Calculated properties

Task: estimate the CCSD(T)//ωB97X-D3(BJ) result for the gas-phase dissociative ionization e⁻ + GeF4(OH2) → GeF3(OH2) + F⁺ + 2 e⁻ (remark: not checked against measurements).
Answer: thermochemical onset at 0 K 22.70 eV

Task: estimate the HSE06 on r2SCAN+rVV10 geometries result for polar orthorhombic (Pca21) HfO2 with N on 3.12% of the anion sites and F on 3.12% of the anion sites (stress-free, Hf32O60N2F2 cell, lowest unconstrained path found for polarization reversal in 32 formula units) (remark: not checked against measurements).
Answer: barrier height for polarization switching 70.8 meV per formula unit

Q: What does r2SCAN give for a freestanding nanowire (growth direction [110], diameter 0.76 nm) of cubic PtAl2 [Fm-3m, #225] (11 atoms per unit cell, composition Al7Pt4, T = 300 K, transport along the wire axis, projected onto atomic spheres) (remark: magnetic here, unlike the bulk, perhaps spuriously; another spin state competes)?
A: The fraction of the ballistic conductance carried by undercoordinated atoms is 96.0 %.

Task: estimate the HSE06 result for an Al vacancy near the interface of SiO2 deposited on the polar faces of Al0.25Ga0.75N (Al0.25Ga0.75N side of interface 1 (metal face (0001), against SiO2), 5.9 Å deep, coordinated by 4 N) (remark: one site in one model; a broken-symmetry spin state).
Answer: net spin polarization N↑ − N↓ in charge state 0 1 μB, shortest N-N distance across the vacancy in charge state 0 3.60 Å and Hirshfeld spin moment of the N atom carrying the most spin, charge state 0 0.76 μB

Task: estimate the TASK result for B on Si's site with added H near the interface of pseudomorphic Si0.75Ge0.25 on Si(001) (3.4 Å from interface 1 on the Si0.75Ge0.25 side) (remark: one site in one model; a metastable level in HSE06; the passivant doesn't stay bonded at the defect; its rebonding leaves an atom further out short of a bond; the same calculation in HSE06 missed its lab check).
Answer: thermodynamic charge-state transition energy (-1/-2) from the valence band top of Si0.75Ge0.25 0.27 eV

Q: What does HSE06 give for Sc substituting for Si complexed with interstitial O in 4H-SiC [P6_3mc, #186] (4H polytype, charge +1, spin 1, on the quasi-cubic site of Si, about C1 symmetry, nucleus: O with 1 C at 1.37 Å, 1 Si at 1.68 Å and 1 Sc at 2.03 Å, part of the defect, 1.37 Å from the atom with the most spin) (remark: the ground state is unsure)?
A: The ¹⁷O isotropic hyperfine coupling constant is -6.14 MHz, the ¹⁷O dipolar hyperfine coupling T (A∥ = a_iso + 2T) is -6.06 MHz, the CQ(¹⁷O) is 8.69 MHz, the nuclear quadrupole coupling asymmetry η is 0.77, the atomic spin population (Voronoi partitioning) is 0.087 electrons and the s-orbital spin population in the atom's PAW sphere is 0.002 electrons.

Q: What does PBEsol ΔSCF on r2SCAN+rVV10 geometries give for an O atom (bonded to C and Ti, and to 2 Mo of the surface) of intact adsorbed Ti(OiPr)4 on adsorbate-free Mo(110) (at a coverage of 0.65/nm²) (remark: not checked against measurements)?
A: The core-level O 1s binding-energy shift (relative to O bonded to C and Ti in gaseous Ti(OiPr)4, after adding the adsorbate-free surface's work function) is 0.48 eV.

Q: What does PBEsol give for the band of the O-H stretch of hydrogen-bonded OH bonded to Ge (the lower in wavenumber of 2 such; one mode per cell) at the reacting site after the step Ge-O-H* + Hf(NMe2)4 → Ge-O-Hf(NMe2)3* + HNMe2 (earlier: GeCl4 binds at O-H and loses Cl as HCl, then H2O replaces the grafted group's Cl with OH, releasing HCl (three times)) on (101)-oriented alpha-cristobalite SiO2 with 4.9 Q3 Si-OH surface sites per nm² (in-plane cell area of 1.6 nm²) (remark: such values missed their lab check in r2SCAN+rVV10; the product may have lower forms)?
A: The harmonic frequency is 2631 cm^-1.